Calculated properties

Within rev-vdW-DF2//r2SCAN+rVV10, the reaction Si(nPr)(OMe)3 → Si(nPr)(OMe)2* + OMe* (Si(nPr)(OMe)3 = trimethoxy(propyl)silane) on bare W(110) (1.13 nm² cell) (remark: r2SCAN+rVV10 missed its lab check on barriers; the adsorbed molecule has a nearly broken bond) is found to have an activation barrier (from the adsorbed state) of 0.12 eV.
The reaction NH2* + toluidine → C7H8N* + NH3 (toluidine = p-toluidine) on NH$_{2}$/NH-terminated amorphous Si$_{3}$N$_{4}$ (4.3 NH$_{2}$/nm², 4.3 NH/nm²) (lateral cell area: 1.16 nm²) was studied in rev-vdW-DF2//r2SCAN+rVV10 (remark: r2SCAN+rVV10 missed its lab check on barriers; crowded by its periodic images; its edge-sharing tetrahedra may be unusually reactive; one patch of a glass that a learned potential made; the slab has a lower form), where its activation barrier (from the adsorbed state) equals 1.70 eV and its transition-state energy (relative to the separated reactants) equals 0.87 eV.
The etch step (*Si)3SiCl + Cl2(g) → (*Si)2SiCl2 + *SiCl (Cl2 breaking the Si-Si back bond) on Si(111), with one H on each top Si atom (1.15 nm² cell) was studied in HSE06-D3(BJ)//r2SCAN+rVV10 with a ωB97M-V cluster correction (remark: r2SCAN+rVV10 missed its lab check on barriers; a lower path may exist), where its activation barrier (from the adsorbed state) equals 1.49 eV, its transition-state energy (relative to the separated reactants) equals 1.25 eV and its overall barrier (largest rise from any state to a later one) equals 1.49 eV.
Within ωB97M-V//r2SCAN+rVV10, the reaction C4H9S* → C4H8 + S* + H* at a full inhibitor layer of butanethiol (bound by BuSH + OH* → C4H9S* + H2O; 4.1 per nm²) on amorphous WO$_{3}$ surface bearing 4.1 OH groups per square nanometer, a model of the native oxide on W metal (lateral cell area: 1.46 nm²) (remark: r2SCAN+rVV10 missed its lab check on layers' densities and losses; one patch of a glass that a learned potential made) is found to have an activation barrier of 2.23 eV, a reaction energy (to the adsorbed products) of 0.99 eV, a reaction energy (to the separated products) of 1.57 eV and a desorption energy of the gaseous product of 0.59 eV.
The etch step (*O)SiF3 + HF(g) → *OH + SiF4(g) (HF breaking the last Si-O back bond, with a neighbouring group of the surface as the proton's relay; once the site has reacted with 1 HF) on amorphous SiO$_{2}$ surface bearing 4.1 OH per square nanometre (initial first coordination shell of one Si: F at 1.56, 1.57, 1.57 Å and O at 1.59 Å, in-plane cell area 1.45 nm²) was studied in HSE06-D3(BJ)//r2SCAN+rVV10 (remark: r2SCAN+rVV10 missed its lab check on barriers; a higher saddle may lie on the way; a lower path may exist; one patch of a glass that a learned potential made; one site of one small amorphous model; the saddle covers only a later part of the step; the surface is metastable, as it has a lower form), where its activation barrier (from the adsorbed state) equals 2.52 eV and its transition-state energy (relative to the separated reactants) equals 1.80 eV.
The reaction O-H* + SiMe3(NMe2) → O-SiMe3* + HNMe2 (first ligand exchange) on hydroxylated anatase TiO$_{2}$(001) with 4.7 terminal OH/nm² (1.28 nm² slab cell) was studied in rev-vdW-DF2//r2SCAN+rVV10 (remark: r2SCAN+rVV10 missed its lab check on barriers; a barrierless path may exist; a higher saddle may lie on the way; a lower path may exist; the saddle covers only a later part of the step), where its activation barrier (from an intermediate) equals 0.85 eV, its transition-state energy (relative to the separated reactants) equals -0.41 eV and its reverse barrier (from the adsorbed products) equals 0.93 eV.
The etch step (*Ge)(*GeH)(*Si)SiH + Cl2(g) → (*Ge)(*Si)SiHCl + *GeHCl (Cl2 breaking the Si-Ge dimer bond) on Si$_{0.5}$Ge$_{0.5}$(100)-2×1 capped with one H per dimer atom (site with one Si atom initially bonded to one H (1.49 Å), one Si (2.36 Å) and two Ge (2.40, 2.45 Å), 1.22 nm² surface cell) was studied in r2SCAN+rVV10 (remark: this method missed its lab check on barriers; a lower path may exist; one random arrangement of the alloy), where its activation barrier (from the adsorbed state) equals 0.29 eV, its transition-state energy (relative to the separated reactants) equals 0.03 eV, its reverse barrier equals 3.31 eV and its overall barrier (largest rise from any state to a later one) equals 0.29 eV.
Within optB88-vdW//r2SCAN+rVV10, the reaction Ru(tmm)(CO)3 → Ru(tmm)(CO)2* + CO* (Ru(tmm)(CO)3 = tricarbonyl(trimethylenemethane)ruthenium) at a full inhibitor layer of hexanethiol (bound by HexSH → C6H13S* + ½ H2; 5.6 per nm²), less one molecule per cell, on clean (100) surface of TiN (lateral cell area: 1.78 nm²) (remark: not checked against measurements; a higher saddle may lie on the way; from a constrained structure, not a true saddle; its electronic state is in doubt) is found to have an activation barrier (from the adsorbed state) of 2.45 eV.
Within optB88-vdW//r2SCAN+rVV10, the reaction pyridine → C5H4N* + H* (by C-H scission) on bare TiSi$_{2}$ (C54) (001) (lateral cell area: 1.57 nm²) (remark: r2SCAN+rVV10 missed its lab check on barriers; other bonds change too; the slab has a lower form) is found to have an activation barrier (from the adsorbed state) of 0.54 eV and a transition-state energy (relative to the separated reactants) of -0.88 eV.
Within ωB97M-V//r2SCAN+rVV10 with a CCSD(T) cluster correction, the reaction H(g) + CH3* → CH2* + H2(g) (abstraction by a radical) at a surface C atom on otherwise H-covered diamond(001)-2×1 (a neighbouring C bears H, 1.01 nm² cell) (remark: r2SCAN+rVV10 missed its lab check on barriers) is found to have an activation barrier (from the adsorbed state) of 0.38 eV, a transition-state energy (relative to the separated reactants) of 0.45 eV, a reverse barrier (from the adsorbed products) of 0.68 eV and an overall barrier (largest rise from any state to a later one, desorption included) of 0.45 eV.
Within rev-vdW-DF2//r2SCAN+rVV10, the reaction Si3H8(g) → SiH(SiH3)2* + H* (dissociative adsorption) at two bonded surface atoms (bare Ge and bare Ge) on otherwise H-terminated Ge(110) (1.36 nm² slab cell) (remark: r2SCAN+rVV10 missed its lab check on barriers) is found to have an activation barrier (from the adsorbed state) of 0.79 eV, a transition-state energy (relative to the separated reactants) of 0.31 eV, a reverse barrier of 1.73 eV and an overall barrier (largest rise from any state to a later one) of 0.79 eV.
Within r2SCAN+rVV10, the reaction SiMe3(NMe2) → SiMe3* + NMe2* (dissociative adsorption) on pristine Ag(111) surface (1.15 nm² slab cell) (remark: this method missed its lab check on barriers) is found to have an activation barrier (from the adsorbed state) of 2.32 eV, a transition-state energy (relative to the separated reactants) of 1.45 eV, a reverse barrier of 0.87 eV and an overall barrier (largest rise from any state to a later one) of 2.32 eV.
Within RPBE//r2SCAN+rVV10, the reaction Cl* + H* → HCl(g) (recombinative desorption) at neighbouring atoms of two dimers in one row (Si-Cl and Si-H) on otherwise H-covered Si(001)-2×1, with one P atom just under the site (2.36 nm² cell) (remark: r2SCAN+rVV10 missed its lab check on barriers) is found to have an activation barrier of 1.69 eV, a reverse barrier (from the adsorbed products) of -0.05 eV and an overall barrier (largest rise from any state to a later one, desorption included) of 1.75 eV.
The reaction Cl* + H* → HCl(g) (recombinative desorption) at two bonded surface atoms (Al-Cl and N-H) on AlN (10$\bar{1}$0) surface, otherwise clean (1.23 nm² slab cell) was studied in HSE06-D3(BJ)//r2SCAN+rVV10 (remark: r2SCAN+rVV10 missed its lab check on barriers; no saddle was found), where its activation barrier equals 3.59 eV.
Within HSE06-D3(BJ)//r2SCAN+rVV10, the reaction O-H* + Mo(NtBu)2(NMe2)2 → O-Mo(NtBu)2(NMe2)* + HNMe2 (Mo(NtBu)2(NMe2)2 = bis(tert-butylimido)bis(dimethylamido)molybdenum) at a full inhibitor layer of butylphosphonic acid (bound by BuPO3H2 + OH* → PC4H10O3* + H2O; 5.4 per nm²), less one molecule per cell, on a-Al$_{2}$O$_{3}$ slab with 7.2 surface OH per nm² (lateral cell area: 1.11 nm²) (remark: not checked against measurements; crowded by its periodic images; from a constrained structure, not a true saddle; one patch of a glass that a learned potential made; the reference layer relaxed to a lower form; the slab has a lower form) is found to have an activation barrier (from the adsorbed state) of 8.85 eV.
The etch step *PtO + *O → PtO2(g) (the Pt is an adatom, and takes O from the terrace) on Pt(111) with 3.7 O per nm² on its terrace (1.07 nm² cell) was studied in RPBE//r2SCAN+rVV10 (remark: not checked against measurements; its electronic state is in doubt; the path was followed in a higher electronic state), where its activation barrier equals 0.52 eV, its reverse barrier (from the adsorbed products) equals 1.09 eV and its overall barrier (largest rise from any state to a later one, desorption included) equals 0.65 eV.
The etch step *ReBr2 + *Br → ReBr3(g) (the Re is an adatom, and takes Br from the terrace) on Re(0001) with 3.8 Br per nm² on its terrace (1.05 nm² cell) was studied in RPBE//r2SCAN+rVV10 (remark: not checked against measurements; other bonds change too), where its activation barrier equals 0.95 eV and its reverse barrier (from the adsorbed products) equals 0.05 eV.
Within ωB97M-V//r2SCAN+rVV10, the reaction H2S(g) → SH* + H* (dissociative adsorption; SH goes to the In atom and H to the P atom) at the two atoms of one dimer (bare In and bare P) on clean InP(001) with the (2×4) mixed-dimer reconstruction (2.77 nm² slab cell) (remark: r2SCAN+rVV10 missed its lab check on barriers) is found to have an activation barrier (from the adsorbed state) of 0.57 eV, a transition-state energy (relative to the separated reactants) of 0.06 eV and a reverse barrier of 1.24 eV.
The reaction OH* + AcOH → OAc* + H2O (AcOH = acetic acid) on Cu2O(100) with 5.6 bridging OH per nm² (a model of copper's native oxide) (1.43 nm² cell) was studied in HSE06-D3(BJ)//r2SCAN+rVV10 (remark: r2SCAN+rVV10 missed its lab check on barriers), where its activation barrier (from the adsorbed state) equals 0.49 eV and its transition-state energy (relative to the separated reactants) equals -0.40 eV.
Within r2SCAN+rVV10, the reaction Mg(C5H5)2(g) + H* → MgC5H5* + C5H6(g) (exchange with a surface group; the molecule's C atom bonds to the surface group's H atom, and the rest of the molecule stays on the surface) at a surface N adatom on H-passivated In$_{0.25}$Ga$_{0.75}$N(0001) (2×2) surface with N adatoms (1.11 nm² slab cell) (remark: not checked against measurements; one random arrangement of the alloy) is found to have an activation barrier (from the adsorbed state) of 1.91 eV, a transition-state energy (relative to the separated reactants) of 0.33 eV, a reverse barrier (from the adsorbed state) of 1.12 eV and an overall barrier (largest rise from any state to a later one, desorption included) of 2.32 eV.
The reaction NH2* + H* → NH3(g) (recombinative desorption) at two neighbouring top atoms (Ga-NH2 and Ga-H) on otherwise hydrogen-terminated GaN(0001) surface with one substitutional scandium atom on the nearest same-sublattice top-layer site not bonded to the reaction site (0.75 ML H coverage, 1.05 nm² surface cell) was studied in HSE06-D3(BJ)//r2SCAN+rVV10 (remark: r2SCAN+rVV10 missed its lab check on barriers; the surface rearranged as it relaxed), where its activation barrier equals 2.38 eV, its reverse barrier (from the adsorbed products) equals 0.34 eV and its overall barrier (largest rise from any state to a later one, desorption included) equals 3.07 eV.
Within rev-vdW-DF2//r2SCAN+rVV10, the reaction PH3(g) → PH2* + H* (dissociative adsorption; PH2 goes to the Si atom and H to the C atom) at an atom of a step's edge and the lower terrace's nearest (bare Si and bare C) on otherwise H-covered 4H-SiC(000-1) with bilayer steps (2.62 nm² cell) (remark: r2SCAN+rVV10 missed its lab check on barriers) is found to have an activation barrier (from the adsorbed state) of 0.20 eV, a transition-state energy (relative to the separated reactants) of -1.14 eV and a reverse barrier of 2.42 eV.
The reaction Si (adatom) + Ga (top layer) → Si (top layer) + Ga (adatom) (an adatom's exchange into the top layer) on clean (11$\bar{2}$0) surface of GaN (1.14 nm² slab cell) was studied in RPBE//r2SCAN+rVV10 (remark: not checked against measurements; its electronic state is in doubt), where its activation barrier equals 0.86 eV and its reverse barrier equals 2.93 eV.
Within ωB97M-V//r2SCAN+rVV10, the reaction [C5H7O2]* + Ru(EtCp)2 → EtCp* + [C5H7O2]Ru(EtCp)* (Ru(EtCp)2 = bis(ethylcyclopentadienyl)ruthenium) at a full inhibitor layer of acetylacetone (enol) (bound by Hacac + OH* → C5H7O2* + H2O; 3.1 per nm²) on a-Ta$_{2}$O$_{5}$ slab with 4.7 surface OH per nm² (lateral cell area: 1.27 nm²) (remark: not checked against measurements; a higher saddle may lie on the way; crowded by its periodic images; from a constrained structure, not a true saddle; one patch of a glass that a learned potential made; the constraint may raise the top; the slab has a lower form) is found to have an activation barrier (from the adsorbed state) of 4.67 eV.
Within RPBE//r2SCAN+rVV10, the reaction SiMe3(NMe2) → SiMe3* + NMe2* (dissociative adsorption) on pristine Al(111) surface (1.10 nm² slab cell) (remark: r2SCAN+rVV10 missed its lab check on barriers) is found to have an activation barrier (from the adsorbed state) of 1.47 eV, a transition-state energy (relative to the separated reactants) of 1.91 eV, a reverse barrier of 0.95 eV and an overall barrier (largest rise from any state to a later one) of 1.91 eV.
The etch step *NbF4 + *F → NbF5(g) (the Nb is an adatom, and takes F from the terrace) on F-covered Nb(110) (7.3 F atoms per nm² on the terrace) (lateral cell area of 1.23 nm²) was studied in rev-vdW-DF2//r2SCAN+rVV10 (remark: not checked against measurements; a higher saddle may lie on the way), where its activation barrier equals 0.76 eV, its reverse barrier (from the adsorbed products) equals 0.08 eV and its overall barrier (largest rise from any state to a later one, desorption included) equals 3.08 eV.
The etch step *Hf + *OH + HF(g) → *Hf-F + H2O(g) (HF turning OH into H2O) on amorphous HfO$_{2}$ surface bearing 6.7 OH per square nanometre (lateral cell area of 1.19 nm²) was studied in r2SCAN+rVV10 (remark: not checked against measurements; one patch of a glass that a learned potential made; other bonds change too), where its activation barrier (from an intermediate) equals 0.32 eV, its transition-state energy (relative to the separated reactants) equals -0.85 eV and its reverse barrier (from the adsorbed products) equals 0.70 eV.